Within a calculation of the electrons' pair interaction (RPA screening on LDA's bands), cubic IrRuTi$_{2}$ (space group Fm$\bar{3}$m, cubic) is found to have a screened Coulomb parameter N(E$_{F}$)⟨W⟩_FS of 0.42.